Ga4TeSe2S (P3m1), P3m1 order with 25% unlike pairs / PBE+D3(BJ) / lattice constant a: 3.816 Å / lattice constant c: 15.98 Å / density: 4.917 g/cm³ / mean distance to the nearest neighbour: 2.474 Å
trigonal CoZnTe2 (P3m1, #156), biaxially strained by -0.75% in the (11-20) plane / GGA-PBE / lattice constant a: 4.205 Å / lattice constant c: 6.954 Å / density: 5.877 g/cm³ / mean distance to the nearest neighbour: 2.566 Å / shortest distance from Zn to its first shell of neighbours: 2.634 Å / longest distance from Zn to its first shell of neighbours: 2.665 Å